Crystal & Case & Functional & Remark & Result \\
\hline
porous organosilicate glass (SiCOH) with two methyl groups to three Si (modelled as Si27C18O45H54) & reaction Si-CH3 + NH3 → Si-NH2 + CH4 of one molecule with one Si-CH3 bond, at one 1.84 Å bond picked for a low transition state and for a low product, with the attacked Si bonded to 3 O and 1 C, and the leaving C to 3 H and 1 Si at angles of 111°, 111° and 111° to the bond, in the product & r²SCAN+rVV10 & the glass is a bond-switching model & Bader effective charge of the Si being attacked 3.22 e; Bader charge of the molecule-derived N -1.64 e \\
SiOCN glass (H atomic fraction 11%, model stoichiometry Si40O40N18C10H14) & reaction Si-C + NH3 → Si-NH2 + H-C of one molecule with one Si-C bond, at one 1.88 Å bond picked as typical, with the attacked Si bonded to 2 O, 1 N and 1 C, and the leaving C to 2 H and 2 Si at angles of 106°, 106° and 129° to the bond, in the product & r²SCAN+rVV10 & the glass is a bond-switching model & Bader effective charge of the Si being attacked 3.18 e; partial charge (Bader) on the leaving C -0.78 e; Bader charge of the molecule-derived N -1.67 e; Bader charge of the transferred hydrogen 0.04 e \\
methylated silica glass (SiCOH) with three Si atoms per methyl group (simulation cell Si30C10O55H30) & reaction Si-O + H2 → Si-H + H-O of one molecule with one Si-O bond, at one 1.62 Å bond picked for a low transition state, with the attacked Si bonded to 4 O, and the leaving O to 2 Si at an angle of 122° to the bond, with the molecule beside it, before it reacts & r²SCAN+rVV10 & the glass is a bond-switching model & Bader effective charge of the Si being attacked 3.26 e; partial charge (Bader) on the leaving O -1.63 e; Bader effective charge of the attacking H atom from the molecule 0.00 e; Bader charge of the transferred hydrogen 0.00 e \\
amorphous-phase La2Si2O7 & reaction Si-O + H2O → Si-OH + H-O of one molecule with one Si-O bond, at one 1.6 Å bond picked as typical, with the attacked Si bonded to 4 O, and the leaving O to 1 Si and 2 La at angles of 124° and 134° to the bond, before the molecule comes & r²SCAN+rVV10 & a learned potential made the glass & Bader effective charge of the Si being attacked 3.22 e; partial charge (Bader) on the leaving O -1.55 e \\
OSG network (SiCOH) of composition Si32C16O48H32 whose bridging units are 25% CH2 & reaction Si-C + H2 → Si-H + H-C of one molecule with one Si-C bond, at one 1.88 Å bond picked for a low transition state, with the attacked Si bonded to 1 O and 3 C, and the leaving C to 2 H and 2 Si at angles of 107°, 108° and 117° to the bond, at the transition state & r²SCAN+rVV10 & the glass is a bond-switching model; other bonds change too & Bader effective charge of the Si being attacked 2.89 e; partial charge (Bader) on the leaving C -1.12 e; Bader effective charge of the attacking H atom from the molecule -0.54 e; Bader charge of the transferred hydrogen 0.11 e \\
hydrogenated amorphous silicon carbonitride (a-SiCN:H, 39 at.% H, Si36N22C28H54 cell) & reaction Si-N + HF → Si-F + H-N of one molecule with one Si-N bond, at one 1.77 Å bond picked for a low transition state, with the attacked Si bonded to 1 H and 3 N, and the leaving N to 1 H and 2 Si at angles of 114° and 126° to the bond, before the molecule comes & r²SCAN+rVV10 & the glass is a bond-switching model & Bader effective charge of the Si being attacked 2.97 e; partial charge (Bader) on the leaving N -1.94 e \\
FSG (SiOF) with 7 at.% F (modeled as Si36F8O68) & reaction Si-O + HCl → Si-Cl + H-O of one molecule with one Si-O bond, at one 1.59 Å bond picked as typical, with the attacked Si bonded to 1 F and 3 O, and the leaving O to 2 Si at an angle of 153° to the bond, in the product & r²SCAN+rVV10 & the glass is a bond-switching model; the attacked bond doesn't fully break & Bader effective charge of the Si being attacked 3.21 e; partial charge (Bader) on the leaving O -1.52 e; Bader charge of the molecule-derived Cl -0.75 e; Bader charge of the transferred hydrogen 0.69 e \\
amorphous SiC:H with a hydrogen content of 42 at.% (simulation cell Si40C44H60) & reaction Si-H + HF → Si-F + H2 of one molecule with one Si-H bond, at one 1.48 Å bond picked as typical, with the attacked Si bonded to 1 H and 3 C, and the leaving H to 1 Si, before the molecule comes & r²SCAN+rVV10 & the glass is a bond-switching model & Bader effective charge of the Si being attacked 2.72 e; partial charge (Bader) on the leaving H -0.67 e \\